First-principles data

ZnFeIrO6(0001) (P-31c, trigonal), terminated by half a layer of Zn, with 3 O beneath, from the bulk band edges
functional: r2SCAN
ionization potential: 6.39 eV

Gd2Zn(SO4)2(TeO3)2(010) (P-1, triclinic), O-terminated, with O and OTe beneath, from the bulk band edges
functional: HSE06
ionization potential: 8.39 eV

MnTi2O4(101) (I41/a, tetragonal), terminated by half a layer of Ti, with Mn beneath, from the bulk band edges
functional: r2SCAN+U
ionization potential: 3.89 eV

Cu2Al2Te3Se(001) (C2, monoclinic), Cu-terminated, with Te beneath, from the bulk band edges
functional: HSE06
ionization potential: 5.39 eV

chernovite (yttrium arsenate), (100) slab, O-terminated, with YAsO2 beneath, from the bulk band edges
functional: r2SCAN
ionization potential: 8.19 eV

LiScS2(10-14) (R-3m, rhombohedral), LiScS2-terminated, with LiScS2 beneath, from the bulk band edges
functional: HSE06
ionization potential: 5.98 eV

zirconium nitride fluoride(11-1) (P21/c, monoclinic), F-terminated, with N beneath, from the bulk band edges
functional: HSE06
ionization potential: 6.06 eV

LiGaSiO4(110) (Pna21, orthorhombic), Li-terminated, with O and LiO beneath, from the bulk band edges
functional: HSE06
ionization potential: 8.69 eV